- (0 1 -1) Ti2Se9 surface (P-1), outermost layer 3 Se, subsurface Se, from the bulk band edges: r2SCAN+rVV10 IP 5.5 eV
- (1 0 0) MnP2O6 surface (C2/c), outermost layer O, subsurface O and O, from the bulk band edges: DFT-HSE06 IP 8.3 eV